Simulation summary

adsorbate-free Ge(100) with buckled Ge-Ge dimers in a p(2×2) arrangement, surface Ge atom (bonded to 3 Ge, and to C of the adsorbate; 0.4 Å below the adsorbate-free surface's top heavy atom) beside reacted AlEt3 (split into C4H10Al (on Ge) and C2H5 (on Ge)), 0.78 nm⁻² coverage by HSE06 ΔSCF on r2SCAN+rVV10 geometries (remark: its lab check passed, but had no case like this; a 3p hole stands in for the 3d one; other products may be lower) → binding energy E_b of the germanium 3d5/2 level with respect to the vacuum level of the surface without adsorbates (calibrated to one measured line) 33.75 eV, germanium 3d5/2 core-electron binding energy shift (ΔCEBE) from the same level in the substrate -0.07 eV
bare Si0.5Ge0.5(100), with buckled dimers (p(2×2)), surface Ge atom (bonded to 3 Si, and to Zn of the adsorbate; 0.1 Å below the adsorbate-free surface's top heavy atom) beside intact adsorbed ZnEt2, coverage 0.82 per nm² by PBEsol ΔSCF on r2SCAN+rVV10 geometries (remark: its lab check passed, but had no case like this; one random arrangement of the alloy; a 3p hole stands in for the 3d one; at best metastable, as a reacted form is lower) → binding energy E_b of the germanium 3d5/2 level with respect to the vacuum level of the surface without adsorbates (calibrated to one measured line) 33.42 eV, germanium 3d5/2 core-electron binding energy shift (ΔCEBE) from the same level in the substrate -0.51 eV